DFT results

r²SCAN predicts that Tl2CSe2S in Cc, #9 (remark: doubtful) has a conduction-band effective mass of 1.47 mₑ.
GGA-PBEsol gives Zn2SrSb2O8 in P-3, #147 a conduction-band effective mass of 0.37 mₑ.